DFT results

Crystal  System  Method  Remark  Principal ²⁹Si hyperfine value (smallest in size) [MHz]  Principal ²⁹Si hyperfine value (middle in size) [MHz]  Principal ²⁹Si hyperfine value (largest in size) [MHz]
Si-I  sulfur-vacancy complex, charge -1, spin 1/2, about Cs symmetry, nucleus: Si with 4 Si at 2.37 to 2.43 Å, 2.43 Å from the atom with the most spin, mean of 2 alike  DFT-HSE06  sensitive to the k-mesh; rough, as it's sensitive to the k-mesh; the isotropic part lacks core polarization  -54.2  -56.8  -73.6